Calculated properties

1. rocksalt yttrium nitride, -3% uniaxial strain parallel to [001]: DFT (PBEsol) strain-induced change in total energy 14.69 meV/atom, σ (uniaxial, tension positive) -11.38 GPa
2. orthorhombic lanthanum gallate, [100]–[010] shear strain: +3.6%: PET-MAD-S 1.6 (machine-learned potential) (remark: doubtful) strain-induced change in total energy 3.721 meV/atom, shear stress 2.512 GPa
3. B3PAsSb in P3m1, trigonal, +0.8% uniaxial strain parallel to [0001]: MACE-MPA-0 (machine-learned potential) strain-induced change in total energy 0.664 meV/atom, σ (uniaxial, tension positive) 1.789 GPa
4. Ga2AlN3 in P3m1, trigonal, +1.5% uniaxial strain parallel to [0001]: DFT (PBEsol) strain-induced change in total energy 2.831 meV/atom, σ (uniaxial, tension positive) 5.601 GPa
5. Tl3TeBr in C2/m, monoclinic, under biaxial strain of +1.5% in the (100) plane: WC strain-induced change in total energy 0.831 meV/atom, average of the two in-plane principal stresses (tension taken as positive) 0.238 GPa
6. InGa2AlAs4 in Pmm2, orthorhombic, +2.4% (100) biaxial strain, out-of-plane dimension fixed: r2SCAN+D3(BJ)-ATM strain-induced change in total energy 14.22 meV/atom, average of the two in-plane principal stresses (tension taken as positive) 3.772 GPa
7. GaAl3Sb3As in Pmm2, orthorhombic, +1.5% (100) biaxial strain, out-of-plane dimension fixed: DFT (PBEsol) strain-induced change in total energy 5.157 meV/atom, average of the two in-plane principal stresses (tension taken as positive) 1.947 GPa
8. ScGa2AlN4 in Cmmm, orthorhombic, +3% (010) biaxial strain, out-of-plane dimension fixed: PET-MAD-S 1.6 (machine-learned potential) strain-induced change in total energy 27.02 meV/atom, average of the two in-plane principal stresses (tension taken as positive) 13.88 GPa
9. Bi2SiO5 in Cmc21, +2.4% shear strain between [001] and [010]: DFT (PBEsol) strain-induced change in total energy 1.278 meV/atom, shear stress 1.232 GPa
10. wurtzite cadmium selenide, -0.75% uniaxial strain parallel to [11-20]: MS-B86bl strain-induced change in total energy 0.296 meV/atom, σ (uniaxial, tension positive) -0.339 GPa
11. HgCd3O4 in Pmmm, +1.5% uniaxial strain along [010]: PET-OMat-S (machine-learned potential) strain-induced change in total energy 0.715 meV/atom, σ (uniaxial, tension positive) 1.085 GPa
12. Pb4SnTe5 in R-3m, rhombohedral, -3% (0001) biaxial strain, out-of-plane dimension fixed: DFT (r2SCAN) strain-induced change in total energy 19.80 meV/atom, average of the two in-plane principal stresses (tension taken as positive) -3.286 GPa
13. SnSi7 in R3, +4.5% biaxial strain in the (0001) plane, other dimensions held: SCAN0 strain-induced change in total energy 46.55 meV/atom, average of the two in-plane principal stresses (tension taken as positive) 7.946 GPa
14. CsO (cesium peroxide) in Cmce, orthorhombic, +1.5% uniaxial strain parallel to [010]: DFT (PBEsol) strain-induced change in total energy 0.539 meV/atom, σ (uniaxial, tension positive) 0.455 GPa
15. ZnS (zinc sulfide) in P3m1, trigonal, under biaxial strain of +1.6% in the (0001) plane: DFT (PBEsol) strain-induced change in total energy 4.747 meV/atom, average of the two in-plane principal stresses (tension taken as positive) 2.425 GPa
16. Cs2Li3At5 in C2/m, monoclinic, under biaxial strain of +2.4% in the (100) plane: PET-MAD-S 1.6 (machine-learned potential) (remark: doubtful: it relaxed to a cell whose proportions differ from the given one's by over 8%) strain-induced change in total energy 2.323 meV/atom, average of the two in-plane principal stresses (tension taken as positive) 0.245 GPa
17. rhombohedral germanium telluride, [0001]–[1-100] shear strain: +0.75%: PET-OMAD-S (machine-learned potential) strain-induced change in total energy 0.237 meV/atom, shear stress 0.344 GPa
18. Sc2InAlN4 in Pm, monoclinic, uniaxially strained by +2% along [010], zero transverse strain: DFT (PBEsol) strain-induced change in total energy 4.010 meV/atom, σ (uniaxial, tension positive) 4.750 GPa
19. Ruddlesden-Popper K3Zn2F7, +2.4% (100) biaxial strain, out-of-plane dimension fixed: DFT (r2SCAN) strain-induced change in total energy 6.948 meV/atom, average of the two in-plane principal stresses (tension taken as positive) 2.957 GPa
20. AlSb (aluminum antimonide), under biaxial strain of +1.6% in the (110) plane: DFT (PBEsol) strain-induced change in total energy 4.931 meV/atom, average of the two in-plane principal stresses (tension taken as positive) 1.690 GPa
21. tetragonal lead titanate, [100]–[001] shear strain: +2.4%: DFT (LDA) (remark: doubtful: it relaxed to a cell whose proportions differ from the given one's by over 8%) strain-induced change in total energy 1.531 meV/atom, shear stress 1.829 GPa
22. LaIBr2 in Cmc21, orthorhombic, +1% uniaxial strain parallel to [100]: r2SCAN+D3(BJ) strain-induced change in total energy 0.509 meV/atom, σ (uniaxial, tension positive) 0.469 GPa
23. ScCdNi4 in F-43m, -1% uniaxial strain along [001]: MACE-MPA-0 (machine-learned potential) strain-induced change in total energy 0.630 meV/atom, σ (uniaxial, tension positive) -1.480 GPa
24. ZnTe (zinc telluride), +1.2% uniaxial strain parallel to [001]: DFT (PBEsol) strain-induced change in total energy 0.404 meV/atom, σ (uniaxial, tension positive) 0.526 GPa
25. r-BN in R3m, -3% uniaxial strain along [11-20]: GFN1-xTB (tight binding) strain-induced change in total energy 21.04 meV/atom, σ (uniaxial, tension positive) -24.64 GPa
26. Sc2CuAgSn2S6 in Cm, monoclinic, +2% uniaxial strain parallel to [100]: DFT (PBEsol) strain-induced change in total energy 0.973 meV/atom, σ (uniaxial, tension positive) 0.746 GPa
27. open-framework silicon (Si24) in Cmcm, orthorhombic, uniaxially strained by +1.6% along [010], zero transverse strain: DFT (PBEsol) strain-induced change in total energy 3.243 meV/atom, σ (uniaxial, tension positive) 3.032 GPa
28. AlN (aluminum nitride) in P42/mnm, tetragonal, -3% uniaxial strain parallel to [110]: PBEsol+D3(BJ) strain-induced change in total energy 8.891 meV/atom, σ (uniaxial, tension positive) -8.754 GPa
29. alpha-arsenic telluride, under biaxial strain of +2% in the (001) plane: r2SCAN+D3(BJ) strain-induced change in total energy 4.056 meV/atom, average of the two in-plane principal stresses (tension taken as positive) 1.076 GPa
30. Ta3Nb3As3Sb2P in C2, monoclinic, under biaxial strain of -2.25% in the (001) plane: hybrid DFT (HSE06) strain-induced change in total energy 24.65 meV/atom, average of the two in-plane principal stresses (tension taken as positive) -10.12 GPa
31. Ag2P2O7 in C2/m, monoclinic, [001]–[010] shear strain: +2.25%: DFT (r2SCAN) strain-induced change in total energy 0.857 meV/atom, shear stress 0.945 GPa
32. BaAgAuF6 in C2, monoclinic, [001]–[010] shear strain: +4.5%: DFT (r2SCAN) strain-induced change in total energy 0.132 meV/atom, shear stress 0.060 GPa